First-principles data

HSE run on zircon-type ZrSiO4, complex formed by a vacancy on the O sublattice and La at the Zr position, lowest-energy structure taken separately for each charge (remark: not checked against measurements) finished: defect level E(+1/-1) − E_v, hydrostatic strain with ΔV/V₀ = -1.5% = 3.678 eV, defect level E(+1/-1) − E_v, hydrostatic strain with ΔV/V₀ = +1.5% = 3.714 eV, CTL (+1/-1) referenced to the valence band edge, -2% in-plane biaxial strain on (001) = 3.736 eV, CTL (+1/-1) referenced to the valence band edge, +2% in-plane biaxial strain on (001) = 3.667 eV, defect level E(+1/-1) − E_v in the most stable orientation, uniaxially stressed along [100] to -1% strain = 3.694 eV, defect level E(+1/-1) − E_v in the most stable orientation, uniaxially stressed along [100] to +1% strain = 3.688 eV
HSE run on cassiterite (tin(IV) oxide), Pt at the Sn position, lowest-energy structure taken separately for each charge (remark: the supercell may bias an open shell's anisotropy; not checked against measurements) finished: defect level E(+1/0) − E_v, hydrostatic strain with ΔV/V₀ = -1.5% = 0.835 eV, defect level E(+1/0) − E_v, hydrostatic strain with ΔV/V₀ = +1.5% = 0.799 eV, CTL (+1/0) referenced to the valence band edge, -2% in-plane biaxial strain on (001) = 0.904 eV, CTL (+1/0) referenced to the valence band edge, +2% in-plane biaxial strain on (001) = 0.760 eV, thermodynamic transition level ε(+1/0) relative to the valence band maximum, uniaxial stress along [100] giving -1% strain = 0.826 eV, thermodynamic transition level ε(+1/0) relative to the valence band maximum, uniaxial stress along [100] giving +1% strain = 0.811 eV
HSE run on ZnTe (space group F-43m), vacancy of Te next to a vacancy of Te, in its lowest form at each charge (remark: not checked against measurements) finished: defect level E(+2/0) − E_v, hydrostatic strain with ΔV/V₀ = -1.5% = 1.048 eV, defect level E(+2/0) − E_v, hydrostatic strain with ΔV/V₀ = +1.5% = 1.248 eV, charge transition level ε(+2/0) relative to the VBM at -2% biaxial strain in the (001) plane, most favorable defect orientation = 0.907 eV, defect level E(+2/0) − E_v in the most stable orientation, uniaxially stressed along [110] to -1% strain = 1.055 eV, defect level E(+2/0) − E_v in the most stable orientation, uniaxially stressed along [110] to +1% strain = 1.152 eV
HSE run on monoclinic hafnium(IV) oxide (space group P2_1/c), complex formed by Cu at an interstitial site and Ca at the Hf position, lowest-energy structure taken separately for each charge (remark: the supercell may bias an open shell's anisotropy; not checked against measurements) finished: defect level E(0/-1) − E_v, hydrostatic strain with ΔV/V₀ = -1.5% = 3.100 eV, defect level E(0/-1) − E_v, hydrostatic strain with ΔV/V₀ = +1.5% = 3.043 eV, CTL (0/-1) referenced to the valence band edge, -2% in-plane biaxial strain on (001) = 3.109 eV, CTL (0/-1) referenced to the valence band edge, +2% in-plane biaxial strain on (001) = 3.007 eV, thermodynamic transition level ε(0/-1) relative to the valence band maximum, uniaxial stress along [100] giving -1% strain = 3.059 eV, thermodynamic transition level ε(0/-1) relative to the valence band maximum, uniaxial stress along [100] giving +1% strain = 3.078 eV
HSE run on cubic Sc2O3 (space group Ia-3), Mg on Sc's site next to N on O's site, in its lowest form at each charge (remark: the supercell may bias an open shell's anisotropy; not checked against measurements) finished: defect level E(+3/+2) − E_v, hydrostatic strain with ΔV/V₀ = -1.5% = 1.202 eV, defect level E(+3/+2) − E_v, hydrostatic strain with ΔV/V₀ = +1.5% = 1.290 eV, charge transition level ε(+3/+2) relative to the VBM at -2% biaxial strain in the (001) plane, most favorable defect orientation = 1.036 eV, charge transition level ε(+3/+2) relative to the VBM at +2% biaxial strain in the (001) plane, most favorable defect orientation = 1.222 eV, defect level E(+3/+2) − E_v in the most stable orientation, uniaxially stressed along [110] to -1% strain = 1.178 eV, defect level E(+3/+2) − E_v in the most stable orientation, uniaxially stressed along [110] to +1% strain = 1.260 eV
HSE run on InP (indium monophosphide), complex formed by Se at the P position and antisite P on the In sublattice, lowest-energy structure taken separately for each charge (remark: the pair may not be bound) finished: defect level E(+2/+1) − E_v, hydrostatic strain with ΔV/V₀ = -1.5% = 0.174 eV, defect level E(+2/+1) − E_v, hydrostatic strain with ΔV/V₀ = +1.5% = 0.182 eV, charge transition level ε(+2/+1) relative to the VBM at -2% biaxial strain in the (001) plane, most favorable defect orientation = 0.090 eV, charge transition level ε(+2/+1) relative to the VBM at +2% biaxial strain in the (001) plane, most favorable defect orientation = 0.051 eV, defect level E(+2/+1) − E_v in the most stable orientation, uniaxially stressed along [110] to -1% strain = 0.105 eV, defect level E(+2/+1) − E_v in the most stable orientation, uniaxially stressed along [110] to +1% strain = 0.125 eV
HSE run on cubic boron nitride, complex formed by Mg at the B position and C at the B position, lowest-energy structure taken separately for each charge (remark: not checked against measurements) finished: defect level E(0/-2) − E_v, hydrostatic strain with ΔV/V₀ = -1.5% = 5.714 eV, defect level E(0/-2) − E_v, hydrostatic strain with ΔV/V₀ = +1.5% = 5.505 eV, charge transition level ε(0/-2) relative to the VBM at +2% biaxial strain in the (001) plane, most favorable defect orientation = 5.182 eV, defect level E(0/-2) − E_v in the most stable orientation, uniaxially stressed along [110] to -1% strain = 5.558 eV, defect level E(0/-2) − E_v in the most stable orientation, uniaxially stressed along [110] to +1% strain = 5.477 eV
HSE run on Ge (germanium), complex formed by a substitutional P impurity and a substitutional Bi impurity, lowest-energy structure taken separately for each charge (remark: the pair may not be bound) finished: defect level E(+2/0) − E_v, hydrostatic strain with ΔV/V₀ = -1.5% = 0.237 eV, defect level E(+2/0) − E_v, hydrostatic strain with ΔV/V₀ = +1.5% = 0.262 eV, charge transition level ε(+2/0) relative to the VBM at -2% biaxial strain in the (001) plane, most favorable defect orientation = 0.119 eV, charge transition level ε(+2/0) relative to the VBM at +2% biaxial strain in the (001) plane, most favorable defect orientation = 0.087 eV, defect level E(+2/0) − E_v in the most stable orientation, uniaxially stressed along [110] to -1% strain = 0.164 eV, defect level E(+2/0) − E_v in the most stable orientation, uniaxially stressed along [110] to +1% strain = 0.199 eV
HSE run on monoclinic zirconium(IV) oxide, complex formed by Y at the Zr position and N at the O position, lowest-energy structure taken separately for each charge (remark: the supercell may bias an open shell's anisotropy; its two charges lie on unlike sites or axes; not checked against measurements) finished: defect level E(+3/+1) − E_v, hydrostatic strain with ΔV/V₀ = -1.5% = 1.690 eV, defect level E(+3/+1) − E_v, hydrostatic strain with ΔV/V₀ = +1.5% = 1.760 eV, CTL (+3/+1) referenced to the valence band edge, -2% in-plane biaxial strain on (001) = 1.889 eV, CTL (+3/+1) referenced to the valence band edge, +2% in-plane biaxial strain on (001) = 1.645 eV, thermodynamic transition level ε(+3/+1) relative to the valence band maximum, uniaxial stress along [100] giving -1% strain = 1.740 eV, thermodynamic transition level ε(+3/+1) relative to the valence band maximum, uniaxial stress along [100] giving +1% strain = 1.702 eV
HSE run on rutile germanium(IV) oxide (space group P4_2/mnm), complex formed by a vacancy on the O sublattice and Si at the Ge position, lowest-energy structure taken separately for each charge (remark: not checked against measurements) finished: defect level E(+2/0) − E_v, hydrostatic strain with ΔV/V₀ = -1.5% = 2.709 eV, defect level E(+2/0) − E_v, hydrostatic strain with ΔV/V₀ = +1.5% = 2.721 eV, CTL (+2/0) referenced to the valence band edge, -2% in-plane biaxial strain on (001) = 2.849 eV, CTL (+2/0) referenced to the valence band edge, +2% in-plane biaxial strain on (001) = 2.629 eV, thermodynamic transition level ε(+2/0) relative to the valence band maximum, uniaxial stress along [100] giving -1% strain = 2.737 eV, thermodynamic transition level ε(+2/0) relative to the valence band maximum, uniaxial stress along [100] giving +1% strain = 2.705 eV
HSE run on wurtzite GaN (space group P63mc), B on Ga's site next to interstitial Ga, in its lowest form at each charge (remark: not checked against measurements) finished: defect level E(+1/0) − E_v, hydrostatic strain with ΔV/V₀ = -1.5% = 3.074 eV, defect level E(+1/0) − E_v, hydrostatic strain with ΔV/V₀ = +1.5% = 3.010 eV, CTL (+1/0) referenced to the valence band edge, -2% in-plane biaxial strain on (001) = 2.900 eV, defect level E(+1/0) − E_v in the most stable orientation, uniaxially stressed along [100] to -1% strain = 3.006 eV, defect level E(+1/0) − E_v in the most stable orientation, uniaxially stressed along [100] to +1% strain = 3.034 eV
HSE run on cubic BAs (space group F-43m), Be on B's site next to C on As's site, in its lowest form at each charge (remark: the pair may not be bound; not checked against measurements) finished: defect level E(-1/-2) − E_v, hydrostatic strain with ΔV/V₀ = -1.5% = 0.500 eV, defect level E(-1/-2) − E_v, hydrostatic strain with ΔV/V₀ = +1.5% = 0.506 eV, charge transition level ε(-1/-2) relative to the VBM at -2% biaxial strain in the (001) plane, most favorable defect orientation = 0.414 eV, charge transition level ε(-1/-2) relative to the VBM at +2% biaxial strain in the (001) plane, most favorable defect orientation = 0.335 eV, defect level E(-1/-2) − E_v in the most stable orientation, uniaxially stressed along [110] to -1% strain = 0.430 eV, defect level E(-1/-2) − E_v in the most stable orientation, uniaxially stressed along [110] to +1% strain = 0.448 eV
HSE run on hexagonal lanthanum sesquioxide (space group P-3m1), complex formed by Si at the La position and N at the O position, lowest-energy structure taken separately for each charge (remark: not checked against measurements) finished: defect level E(+2/0) − E_v, hydrostatic strain with ΔV/V₀ = -1.5% = 2.067 eV, defect level E(+2/0) − E_v, hydrostatic strain with ΔV/V₀ = +1.5% = 2.065 eV, CTL (+2/0) referenced to the valence band edge, -2% in-plane biaxial strain on (001) = 1.963 eV, CTL (+2/0) referenced to the valence band edge, +2% in-plane biaxial strain on (001) = 2.062 eV, defect level E(+2/0) − E_v in the most stable orientation, uniaxially stressed along [100] to -1% strain = 2.061 eV, defect level E(+2/0) − E_v in the most stable orientation, uniaxially stressed along [100] to +1% strain = 2.104 eV
HSE run on GaAs (gallium monoarsenide), complex formed by antisite Ga on the As sublattice and Cu at the Ga position, lowest-energy structure taken separately for each charge (remark: the spin is unsure) finished: defect level E(0/-1) − E_v, hydrostatic strain with ΔV/V₀ = -1.5% = 0.457 eV, defect level E(0/-1) − E_v, hydrostatic strain with ΔV/V₀ = +1.5% = 0.509 eV, charge transition level ε(0/-1) relative to the VBM at +2% biaxial strain in the (001) plane, most favorable defect orientation = 0.378 eV, defect level E(0/-1) − E_v in the most stable orientation, uniaxially stressed along [110] to -1% strain = 0.419 eV, defect level E(0/-1) − E_v in the most stable orientation, uniaxially stressed along [110] to +1% strain = 0.462 eV
HSE run on 4H-SiC (space group P63mc), Al on Si's site next to Cl on C's site, in its lowest form at each charge (remark: its two charges lie on unlike sites or axes; not checked against measurements) finished: defect level E(+2/+1) − E_v, hydrostatic strain with ΔV/V₀ = -1.5% = 2.166 eV, defect level E(+2/+1) − E_v, hydrostatic strain with ΔV/V₀ = +1.5% = 2.110 eV, CTL (+2/+1) referenced to the valence band edge, -2% in-plane biaxial strain on (001) = 2.093 eV, CTL (+2/+1) referenced to the valence band edge, +2% in-plane biaxial strain on (001) = 1.977 eV, defect level E(+2/+1) − E_v in the most stable orientation, uniaxially stressed along [100] to -1% strain = 2.064 eV, defect level E(+2/+1) − E_v in the most stable orientation, uniaxially stressed along [100] to +1% strain = 2.080 eV
HSE run on Si (elemental silicon), complex formed by a substitutional Pt impurity and a substitutional Al impurity, lowest-energy structure taken separately for each charge finished: defect level E(+1/0) − E_v, hydrostatic strain with ΔV/V₀ = -1.5% = 0.352 eV, defect level E(+1/0) − E_v, hydrostatic strain with ΔV/V₀ = +1.5% = 0.357 eV, charge transition level ε(+1/0) relative to the VBM at -2% biaxial strain in the (001) plane, most favorable defect orientation = 0.171 eV, charge transition level ε(+1/0) relative to the VBM at +2% biaxial strain in the (001) plane, most favorable defect orientation = 0.123 eV, defect level E(+1/0) − E_v in the most stable orientation, uniaxially stressed along [110] to -1% strain = 0.253 eV, defect level E(+1/0) − E_v in the most stable orientation, uniaxially stressed along [110] to +1% strain = 0.255 eV
HSE run on MgO (space group Fm-3m), Ga on Mg's site next to interstitial H, in its lowest form at each charge (remark: the pair may not be bound; not checked against measurements) finished: defect level E(+2/0) − E_v, hydrostatic strain with ΔV/V₀ = -1.5% = 4.166 eV, defect level E(+2/0) − E_v, hydrostatic strain with ΔV/V₀ = +1.5% = 4.069 eV, charge transition level ε(+2/0) relative to the VBM at -2% biaxial strain in the (001) plane, most favorable defect orientation = 4.113 eV, defect level E(+2/0) − E_v in the most stable orientation, uniaxially stressed along [110] to -1% strain = 4.103 eV, defect level E(+2/0) − E_v in the most stable orientation, uniaxially stressed along [110] to +1% strain = 4.049 eV
HSE run on ZnO (zinc monoxide), Ag at the Zn position, lowest-energy structure taken separately for each charge (remark: a doubtful electronic state; not checked against measurements) finished: defect level E(0/-1) − E_v, hydrostatic strain with ΔV/V₀ = -1.5% = 1.160 eV, defect level E(0/-1) − E_v, hydrostatic strain with ΔV/V₀ = +1.5% = 1.149 eV, CTL (0/-1) referenced to the valence band edge, +2% in-plane biaxial strain on (001) = 1.248 eV, defect level E(0/-1) − E_v in the most stable orientation, uniaxially stressed along [100] to -1% strain = 1.132 eV
HSE run on Cu2O (space group Pn-3m), Na on Cu's site next to interstitial H, in its lowest form at each charge (remark: the supercell may bias an open shell's anisotropy; it may have changed its form; not checked against measurements) finished: defect level E(+1/0) − E_v, hydrostatic strain with ΔV/V₀ = -1.5% = 0.975 eV
HSE run on sinoite (disilicon dinitride oxide), complex formed by P at the Si position and C at the N position, lowest-energy structure taken separately for each charge (remark: the pair may not be bound; not checked against measurements) finished: defect level E(0/-2) − E_v, hydrostatic strain with ΔV/V₀ = -1.5% = 5.736 eV, defect level E(0/-2) − E_v, hydrostatic strain with ΔV/V₀ = +1.5% = 5.536 eV, CTL (0/-2) referenced to the valence band edge, -2% in-plane biaxial strain on (001) = 5.942 eV, CTL (0/-2) referenced to the valence band edge, +2% in-plane biaxial strain on (001) = 5.355 eV, thermodynamic transition level ε(0/-2) relative to the valence band maximum, uniaxial stress along [100] giving -1% strain = 5.679 eV, thermodynamic transition level ε(0/-2) relative to the valence band maximum, uniaxial stress along [100] giving +1% strain = 5.582 eV
HSE run on diamond (carbon), complex formed by a substitutional Si impurity and a substitutional Al impurity, lowest-energy structure taken separately for each charge (remark: the pair may not be bound) finished: defect level E(+1/0) − E_v, hydrostatic strain with ΔV/V₀ = -1.5% = 2.818 eV, defect level E(+1/0) − E_v, hydrostatic strain with ΔV/V₀ = +1.5% = 2.594 eV, charge transition level ε(+1/0) relative to the VBM at -2% biaxial strain in the (001) plane, most favorable defect orientation = 2.816 eV, charge transition level ε(+1/0) relative to the VBM at +2% biaxial strain in the (001) plane, most favorable defect orientation = 2.187 eV, defect level E(+1/0) − E_v in the most stable orientation, uniaxially stressed along [110] to -1% strain = 2.764 eV, defect level E(+1/0) − E_v in the most stable orientation, uniaxially stressed along [110] to +1% strain = 2.619 eV
HSE run on zinc-blende ZnS (space group F-43m), Ag on Zn's site, in its lowest form at each charge (remark: a charge isn't stable at this strain; not checked against measurements) finished: defect level E(+1/0) − E_v, hydrostatic strain with ΔV/V₀ = -1.5% = -0.002 eV, charge transition level ε(+1/0) relative to the VBM at -2% biaxial strain in the (001) plane, most favorable defect orientation = -0.006 eV, charge transition level ε(+1/0) relative to the VBM at +2% biaxial strain in the (001) plane, most favorable defect orientation = -0.115 eV, defect level E(+1/0) − E_v in the most stable orientation, uniaxially stressed along [110] to -1% strain = -0.054 eV, defect level E(+1/0) − E_v in the most stable orientation, uniaxially stressed along [110] to +1% strain = -0.002 eV